Calculated properties

Calculations on orthorhombic tridymite (SiO₂) (C222₁) (uniaxial ε_[100] = +1.6%, ε_⊥ = 0) with DFT (r2SCAN) yield an energy relative to the unstrained cell of 0.791 meV/atom and a uniaxial stress, positive in tension of 1.077 GPa.